Calculations on triclinic AuGaTe2 [P1, triclinic] (biaxial ε∥ = +0.5%, (001) plane) with rVV10 yield a softest optical mode frequency at q = 0 (negative if unstable) of 24.57 cm⁻¹. With HSE12s, we obtain for orthorhombic Ni2CuAl3 [Cmmm, orthorhombic] a softest optical mode frequency at q = 0 (negative if unstable) of 82.36 cm⁻¹. Calculations on rhombohedral zirconium diselenide [R3m, rhombohedral] with vdW-DF2 yield a softest optical mode frequency at q = 0 (negative if unstable) of 47.36 cm⁻¹. Calculations on tetragonal Zn3SeTe2 [I-4m2, tetragonal] with DFT (PBEsol) yield a softest optical mode frequency at q = 0 (negative if unstable) of 53.12 cm⁻¹. With DFT (PBEsol), we obtain for rhombohedral Zn4SeTe3 [R-3m, rhombohedral] (cell parameters taken from Sn4SeTe3) a softest optical mode frequency at q = 0 (negative if unstable) of -88.26 cm⁻¹. Calculations on rhombohedral CdHgZn3S5 [R3m, rhombohedral] with PET-OMat-S+D3(BJ) (machine-learned potential) yield a softest optical mode frequency at q = 0 (negative if unstable) of 27.18 cm⁻¹. With PET-OMat-S (machine-learned potential), we obtain for wurtzite InSb [P63mc] a softest optical mode frequency at q = 0 (negative if unstable) of 30.76 cm⁻¹. Calculations on Sr2MnO3 [Immm] (+1% uniaxial strain along [010]) with DFT (PBEsol) yield a softest optical mode frequency at q = 0 (negative if unstable) of 125.6 cm⁻¹. With r2SCAN meta-GGA, we obtain for RbHS [Cmcm] (+1% biaxial strain in the (001) plane) a softest optical mode frequency at q = 0 (negative if unstable) of 47.69 cm⁻¹, a mean high-frequency relative permittivity of 2.676 and a static refractive index n(0) averaged over directions of 1.636. Calculations on rhombohedral ThCdNAs [R-3m, rhombohedral] (-1.5% strain applied along the [11-20] axis) with r2SCAN meta-GGA yield a softest optical mode frequency at q = 0 (negative if unstable) of 61.40 cm⁻¹. Calculations on TiNbMoZn [P4mm] with HSE06 hybrid DFT yield a softest optical mode frequency at q = 0 (negative if unstable) of 133.4 cm⁻¹. With r2SCAN meta-GGA, we obtain for trigonal HfTi3Sn2C6 [P3m1, trigonal] a softest optical mode frequency at q = 0 (negative if unstable) of 51.29 cm⁻¹, a κl,avg (300 K) of 49.36 W/(m·K), a lattice thermal conductivity κ⊥ (normal to c) at 300 K of 65.08 W/(m·K) and a directionally averaged lattice thermal conductivity at 300 K without isotope scattering of 58.42 W/(m·K). With DFT (PBEsol), we obtain for orthorhombic RbMgAuS2 [Cmme, orthorhombic] a softest optical mode frequency at q = 0 (negative if unstable) of 16.55 cm⁻¹, a mean high-frequency relative permittivity of 4.917 and a static refractive index n(0) averaged over directions of 2.217. With DFT (PBEsol), we obtain for hexagonal Cu2InGaO4 [P-6m2, hexagonal] a softest optical mode frequency at q = 0 (negative if unstable) of 26.71 cm⁻¹, a κl,avg (300 K) of 10.97 W/(m·K), a lattice thermal conductivity κ⊥ (normal to c) at 300 K of 8.736 W/(m·K), a c-axis component of the lattice thermal conductivity tensor at 300 K of 15.45 W/(m·K) and a directionally averaged lattice thermal conductivity at 300 K without isotope scattering of 11.09 W/(m·K). Calculations on SnGe2 [I41/amd] with r2SCAN meta-GGA (remark: metallic, and in good metals electrons carry most of the heat; the lattice part leaves out scattering by electrons, so may be too high) yield a softest optical mode frequency at q = 0 (negative if unstable) of 58.70 cm⁻¹, a κl,avg (300 K) of 28.24 W/(m·K), a lattice thermal conductivity κ⊥ (normal to c) at 300 K of 30.61 W/(m·K) and a directionally averaged lattice thermal conductivity at 300 K without isotope scattering of 30.77 W/(m·K). Calculations on rhombohedral GaOF [R3m, rhombohedral] (at 6 GPa) with r2SCAN+D3(BJ) yield a softest optical mode frequency at q = 0 (negative if unstable) of 217.1 cm⁻¹.